Computed values

- SnTl2O3 (space group Pnma): G0W0 with the Bethe-Salpeter equation (from r2SCAN) computed E_g^opt (G0W0+BSE) 2.38 eV, lowest direct excitonic transition energy from G₀W₀ and the Bethe–Salpeter equation 2.38 eV, computed exciton binding energy included in the optical gap 0.26 eV